Simulation summary

At the HSE06 level, Ag on C's site in C (Fd-3m) (charge +2, spin 1/2, about C3v symmetry, nucleus: Ag with 12 C at 1.89 to 2.56 Å, part of the defect, 1.89 Å from the atom with the most spin) (remark: transition-metal guests' couplings missed their lab check; the orbital term is left out, and may be large) shows an axial ¹⁰⁷Ag hyperfine coupling b (A∥ = a + 2b) of -37.3 MHz.